* Si4C3Ge (No. 115), neutral F_i, 32-atom cell: PBEsol near-Fermi-level density of states (DOS, window half-width ≈ 0.4 eV) 0.162 states/eV per atom